1. RbKZn2P2 [P-3m1], (11-20) surface, 8.1 Å film: LDA (remark: doubtful: it includes the strain energy of another functional's geometry) E_surf 0.68 J m-2
2. Sn₂PtS₄Se₂, neutral tin vacancy (next to 3 S and 3 Se) in a sheet, 27-site supercell, all Δμ = 0 relative to the elemental phases: PET-OMat-S (machine-learned potential) defect formation enthalpy ΔH_f 2.90 eV
3. Y3Pd2Sn3 [P-62m], (10-10) surface, 13.1 Å film: HSE06 (remark: doubtful) density of electronic states g(E) within roughly 0.2 eV on either side of the Fermi level 0.520 states/eV per atom
4. strontium aluminum niobate [No. 225], zirconium incorporated on the strontium sublattice, 1/8 substitution: HSE06 a-axis lattice constant 7.776 Å, lattice volume change on a per-atom basis 0.233 %
5. ZrAgZn₂ [No. 123], sodium incorporated on the zirconium sublattice, 1/8 substitution: mBEEF (remark: doubtful: it includes the strain energy of another functional's geometry) substitution energy 1.54 eV
6. GaAlInN3 [Cc]: MACE-MPA-0+D3(BJ) (machine-learned potential) G_VRH 87.19 GPa, E_VRH 223.5 GPa, ω_max(Γ) of the simulation cell 703.0 cm⁻¹, mixing enthalpy with respect to Cc GaAl₂N₃ and Cc GaIn₂N₃ 3.868 meV/atom, ν_VRH 0.282, calculated Vickers hardness (empirical relation) 13.16 GPa
7. lithium ytterbium oxide, (001)-oriented film, approximately 7 Å thick, with Fe on the outermost Yb sites: HSE06 (remark: doubtful) electron affinity χ 3.69 eV
8. KCoCl₃, (10-10)-oriented film, about 12 Å thick, orientation given in the ordered crystal's axes, with rubidium in place of the outermost potassium: SOGGA magnetic moment 0.60 μB/atom
9. In5SbP2S3 [Pmm2]: PET-OMat-S (machine-learned potential) speed of sound (shear waves, polycrystal) 1.840 km/s, Debye temperature derived from elastic moduli 197.9 K
10. WAl12 [Im-3], Sn substituting for Al, 1 in 24: PBEsol (remark: doubtful) substitution energy 0.41 eV
11. RhBi4 [P4/nbm], (110) surface, 19.9 Å film: HSE12s (remark: doubtful: it includes the strain energy of another functional's geometry) E_surf 0.45 J m-2
12. BaPdZn₂ [No. 160], gallium incorporated on the zinc sublattice (site 2 of 2), 1/16 substitution: r²SCAN density of electronic states g(E) within roughly 0.4 eV on either side of the Fermi level 0.520 states/eV per atom
13. K₂NaSbCl₆ [No. 146], cesium incorporated on the potassium sublattice (site 2 of 2), 1/8 substitution: LDA (remark: doubtful: it includes the strain energy of another functional's geometry) substitution energy -0.17 eV
14. Ga7P2Sb5 [Cm], Si substituting for Ga (site 1 of 7), 1 in 21: HSE06 calculated energy separation between the highest filled and lowest empty states 0.000 eV
15. rubidium difluoroiodate(100) slab [No. 29], 8.4 Å thin film: PBEsol VBM depth below vacuum 6.28 eV
16. B2PSb [R3m], As substituting for P (site 2 of 2), 1 in 18: r²SCAN substitution energy 0.36 eV